Computed values

* Zn<sub>2</sub>MnAl<sub>3</sub>S<sub>8</sub> (R-3m): r2SCAN meta-GGA d ln μ/d ln V of the magnetic moment μ 0.39, bulk modulus (K) 91.8 GPa
* Fr3O4At (Imm2): r2SCAN+SOC VB spin splitting 11 meV, linear-in-k valence-band spin-splitting parameter 0.29 eV Å, spin splitting of the conduction band 88 meV
* Ti<sub>2</sub>TaSi<sub>2</sub> (P4/mbm): r2SCAN meta-GGA bare plasma frequency ω<sub>pl</sub> 3.46 eV, root-mean-square Fermi velocity 4.11 ×10⁵ m/s, ρ<sub>0λ</sub> product 17.9 ×10⁻¹⁶ Ω m², ħω_p,min 3.11 eV, largest principal plasma frequency 4.05 eV, ρλ product along the best axis 12.2 ×10⁻¹⁶ Ω m²
* Sc<sub>2</sub>GaB<sub>2</sub> (Cmmm): r2SCAN meta-GGA Bader partial charge averaged over Sc sites 1.51 e, Bader partial charge averaged over Ga sites -0.91 e, Bader partial charge averaged over B sites -1.05 e
* NdMnPO (P4/nmm): HSE06 hybrid DFT (remark: 4f levels left out) calculated lowest direct bandgap 1.86 eV
* Zr<sub>3</sub>Rh<sub>4</sub>Zn (R-3m): r2SCAN meta-GGA Bader partial charge averaged over Zr sites 1.68 e, Bader partial charge averaged over Rh sites -1.29 e, Bader partial charge averaged over Zn sites 0.14 e
* CuPtSnS<sub>4</sub> (Imma): r2SCAN meta-GGA Sn 5p orbital occupancy per atom 1.9, S 3p orbital occupancy per atom 4.6, centroid of the occupied S 3p PDOS (E<sub>F</sub> = 0) -4.76 eV
* RbCuFeBr<sub>5</sub> (P1): r2SCAN+U+rVV10 Rb 4p orbital occupancy per atom 6.0, occupied Rb 4p band center relative to the valence band maximum -9.75 eV, Cu 3d orbital occupancy per atom 9.5, occupied Cu 3d band center relative to the valence band maximum -2.15 eV, Fe 3d orbital occupancy per atom 6.2, occupied Fe 3d band center relative to the valence band maximum -4.09 eV